Computed values

MFM capacitor at V = 0 (film: Pca21 Hf₀.₅Zr₀.₅O₂ (001), both electrodes: RuO₂ (100) with O termination), 8 cation planes thick, ordered alloy, rutile RuO2 strained to fit the film, abrupt single-domain model, polarization counted from cubic fluorite, with 1/2 H added for each outermost cation at its top interface, polarized away from the top interface / r²SCAN+rVV10 (remark: not checked against measurements) / Pz(film center)/Pz(bulk) 77 %
short-circuited NiSi₂(111)/wz-Ga₀.₆₇Sc₀.₃₃N(0001)/NiSi₂(111) heterostructure with each electrode terminated by its Si plane, 8-cation-plane film, zigzag-chain ordered alloy, fluorite NiSi₂ electrodes strained in-plane to match the film, sharp interfaces, single domain / r²SCAN+rVV10 (remark: not checked against measurements) / Pz(film center)/Pz(bulk) 100 %
a shorted capacitor of wurtzite AlN (0001) between Pt(111) electrodes, 8 cation planes thick, fcc Pt strained to fit the film, abrupt single-domain model, with 1 N removed and 1 O added for each outermost cation at its top interface, polarized away from the top interface / r²SCAN+rVV10 (remark: not checked against measurements; an electrode reconstructed) / Pz(film center)/Pz(bulk) 101 %
a shorted capacitor of wurtzite Al0.75Sc0.25N (0001) between V(110) electrodes, 8 cation planes thick, ordered alloy with zigzag chains of the rarer cation, bcc V strained to fit the film, single domain / r²SCAN+rVV10 (remark: not checked against measurements; the electrode is strained by up to 5.3%; an interface reacted) / Pz(film center)/Pz(bulk) 102 %